{"compound": "tetragonal (P42/nmc) Hf0.5Zr0.5O2 with Ti on 6.25% of the cation sites", "system": "clamped to the polar phase's (111) plane at +1% biaxial strain, in its own lowest orientation, one quasi-random Hf15Zr15Ti2O64 cell", "method": "r2SCAN+rVV10", "remark": "not checked against measurements; the tetragonal cell is distorted, and is tetragonal only on average", "mean optical permittivity": 4.98}
{"compound": "polar orthorhombic ZrO2 whose cation sites are 12.5% Gd and 6.25% Ge, with 3.12% of the O sites vacant to compensate", "system": "fully relaxed, single Zr26Gd4Ge2O62 SQS", "method": "DFT-HSE06", "remark": "not checked against measurements; the polar phase is strongly distorted", "mean optical permittivity": 4.48}
{"compound": "HfO2:Cr (12.5 cat%) in the monoclinic P21/c phase with compensating V_O on 3.12% of sites", "system": "fully relaxed, single Hf28Cr4O62 SQS", "method": "DFT-HSE06", "remark": "not checked against measurements", "mean optical permittivity": 4.28}
{"compound": "La-substituted polar orthorhombic Hf0.5Zr0.5O2 with La on 18.8% of cation sites and 4.69% of the O sites vacant to compensate it", "system": "fully relaxed, single Hf13Zr13La6O61 SQS", "method": "DFT-r2SCAN", "remark": "not checked against measurements; the polar phase is strongly distorted", "mean optical permittivity": 4.74}